Simulation summary

AlN(0001), with NH2 on three in four of the top Al atoms and NH3 on the rest, after adsorbing 1.0 HF per nm², 1.00 nm² cell by r2SCAN+rVV10 (remark: the polar slab has an unscreened field) => shift of the vacuum level from the unmodified surface, relative to the potential deep in the slab 0.03 eV
amorphous Al2O3 with OH (rearranged, 5.4 HF adsorbed per nm²), 1.11 nm² surface cell by RPBE//r2SCAN+rVV10 (remark: a rebuilt layer, which a real surface needn't reach; one patch of a glass that a learned potential made) => shift of the vacuum level from the unmodified surface, relative to the potential deep in the slab 0.49 eV
initially bare monoclinic ZrO2(-111), after adsorbing 6.8 HBr per nm², 1.33 nm² cell by rev-vdW-DF2//r2SCAN+rVV10 (remark: a rebuilt layer, which a real surface needn't reach) => shift of the vacuum level from the unmodified surface, relative to the potential deep in the slab 1.44 eV
initially bare Si0.5Ge0.5(100), with buckled dimers (p(2×2)), after adsorbing 0.8 HCl per nm², 1.23 nm² surface cell by HSE06//r2SCAN+rVV10 (remark: one random arrangement of the alloy; r2SCAN+rVV10 missed its lab check on level shifts) => shift of the vacuum level from the unmodified surface, relative to the potential deep in the slab 0.12 eV
clean p(2×2)-reconstructed Ge(100) surface with asymmetric (buckled) dimers after uptake of 12.5 H atoms/nm², 1.28 nm² surface cell by rev-vdW-DF2//r2SCAN+rVV10 (remark: a rebuilt layer, which a real surface needn't reach; r2SCAN+rVV10 missed its lab check on level shifts) => shift of the vacuum level from the unmodified surface, relative to the potential deep in the slab -0.08 eV
initially bare amorphous HfO2, after adsorbing 2.5 HBr per nm², 1.20 nm² cell by r2SCAN+rVV10 (remark: a rebuilt layer, which a real surface needn't reach; one patch of a glass that a learned potential made) => shift of the vacuum level from the unmodified surface, relative to the potential deep in the slab 0.07 eV
hydroxylated anatase TiO2 (001) (4.7 terminal OH nm⁻²) loaded with 4.7 HCl nm⁻², 1.28 nm² surface cell by rev-vdW-DF2//r2SCAN+rVV10 => shift of the vacuum level from the unmodified surface, relative to the potential deep in the slab 0.57 eV
partially F-substituted Si(111):Cl (one Cl per top Si atom, 2.6 Cl nm⁻² exchanged for F), 1.15 nm² surface cell by HSE06//r2SCAN+rVV10 (remark: r2SCAN+rVV10 missed its lab check on level shifts) => shift of the vacuum level from the unmodified surface, relative to the potential deep in the slab 0.22 eV
hydroxyl-covered β-Ga2O3(010) (5.8 bridging and 5.8 terminal OH/nm²) after OH-to-F ligand exchange at 11.6 sites/nm², 1.37 nm² surface cell by HSE06//r2SCAN+rVV10 (remark: a rebuilt layer, which a real surface needn't reach) => shift of the vacuum level from the unmodified surface, relative to the potential deep in the slab 2.82 eV
OH/H2O-terminated GaN(0001) (3:1, one ligand on every top Ga) after OH-to-Cl exchange at 1.0 sites/nm², 1.05 nm² surface cell by r2SCAN+rVV10 (remark: the polar slab has an unscreened field; the starting surface has a lower form) => shift of the vacuum level from the unmodified surface, relative to the potential deep in the slab 0.12 eV
a rearranged form of amorphous SiO2 with F, after adsorbing 2.8 HF per nm², 1.45 nm² cell by RPBE//r2SCAN+rVV10 (remark: a rebuilt layer, which a real surface needn't reach; one patch of a glass that a learned potential made) => shift of the vacuum level from the unmodified surface, relative to the potential deep in the slab -0.49 eV
hydroxylated wurtzite ZnO(0001) (5.6 bridging OH nm⁻²) after Cl substitution of 5.5 OH nm⁻², 1.08 nm² surface cell by rev-vdW-DF2//r2SCAN+rVV10 (remark: the polar slab has an unscreened field) => shift of the vacuum level from the unmodified surface, relative to the potential deep in the slab 2.93 eV
hydroxylated cubic bixbyite In2O3(111) (initial bridging OH density 3.4 nm⁻²) at an adsorbed HF coverage of 1.1 nm⁻², 1.78 nm² surface cell by r2SCAN+rVV10 (remark: a rebuilt layer, which a real surface needn't reach) => shift of the vacuum level from the unmodified surface, relative to the potential deep in the slab 0.63 eV
(0001) face of beta-Si3N4 bearing, per square nanometer, 6.0 F and 6.0 NH, then modified by adsorption of 4.0 HF per square nanometer, 1.50 nm² surface cell by r2SCAN+rVV10 (remark: a rebuilt layer, which a real surface needn't reach) => shift of the vacuum level from the unmodified surface, relative to the potential deep in the slab 0.19 eV
O-adsorbed monolayer MoS2 at a coverage of 11.5 O nm⁻², 1.40 nm² surface cell by HSE06//r2SCAN+rVV10 (remark: a rebuilt layer, which a real surface needn't reach) => shift of the vacuum level from the unmodified surface, relative to the potential deep in the slab 1.65 eV
MgO(100) from a bare start, with 5.7 O per nm² substituted, each by 2 F, 1.41 nm² surface cell by r2SCAN+rVV10 (remark: a rebuilt layer, which a real surface needn't reach) => shift of the vacuum level from the unmodified surface, relative to the potential deep in the slab -0.24 eV
amorphous InGaZnO4 with OH (rearranged, 3.4 HF adsorbed per nm²), 1.16 nm² surface cell by r2SCAN+rVV10 (remark: a rebuilt layer, which a real surface needn't reach; one patch of a glass that a learned potential made) => shift of the vacuum level from the unmodified surface, relative to the potential deep in the slab 0.58 eV